Calculated properties

crystal  space group  case  method  remark  change in net magnetic moment per vacancy [μB]
orthorhombic VSbO5  Pnna, no. 52  neutral Vac_O defect  r2SCAN meta-GGA  -  0.00
CeAl31N32  P-43m  neutral N vacancy  r2SCAN meta-GGA  -  1
monoclinic W2SiS6  P2, no. 3  neutral V_W defect  r²SCAN+rVV10  -  0.00
rhombohedral Cu2Zr3P4  R-3m, no. 166  neutral V_Cu defect  r2SCAN meta-GGA  -  0.00
orthorhombic FeBa2S4  Pnma, no. 62  neutral V_S defect  r²SCAN+rVV10  -  0.24
tetragonal Bi2O2Se  I4/mmm, no. 139  neutral V_Se defect  r2SCAN meta-GGA  -  0.00
orthorhombic CuAc2CsTeSe3  Cmcm, no. 63  neutral V_Te defect  r²SCAN+rVV10  -  0.00
ZnHf3N2  P63/mmc  neutral Zn vacancy  r2SCAN meta-GGA  -  0.00
trigonal Zn2Mg2Ba2B3As4N3  P321, no. 150  neutral V_N defect  r2SCAN meta-GGA  -  1
Cu2InAlSe3S  P1  neutral Cu vacancy  r2SCAN meta-GGA  -  0.00
orthorhombic Nb8SrO14  Pbam, no. 55  neutral V_Nb defect  r2SCAN meta-GGA  -  1
trigonal LaSiAsO6  P312, no. 149  neutral V_O defect  r2SCAN meta-GGA  -  0.00
trigonal SnTi2O6  P-31m, no. 162  neutral V_O defect  r2SCAN meta-GGA  -  0.00
Na3Sc2V3O12  Ia-3d  neutral O vacancy  r²SCAN+U  -  2
monoclinic Al6La4SrO16  Pm, no. 6  neutral V_O defect  r2SCAN meta-GGA  -  0.00
tetragonal Be4Pd3Ni  P4/mmm, no. 123  neutral V_Ni defect  r2SCAN meta-GGA  -  0.00
GaAl3As4  P-43m  neutral Ga vacancy  r2SCAN meta-GGA  -  2.6
Zr3AgHg2  Cmmm  neutral Ag vacancy  r2SCAN meta-GGA  -  0.00
hexagonal Pt3Pd2Sr  P6/mmm, no. 191  neutral V_Pd defect  r2SCAN meta-GGA  -  0.00
orthorhombic InIr3Ca3  Cmcm, no. 63  neutral V_Ca defect  r2SCAN meta-GGA  -  0.00
triclinic Al13MgNaTe20  P1, no. 1  neutral V_Al defect  r²SCAN+rVV10  unsure  0.00
orthorhombic TiCuLaSrO6  Pmma, no. 51  neutral V_O defect  r²SCAN+U  -  0.00
triclinic BeZn23S23  P1, no. 1  neutral V_Zn defect  DFT-LDA  -  0.00
Ni5PtZn2  P-4m2  neutral Zn vacancy  r2SCAN meta-GGA  -  0.93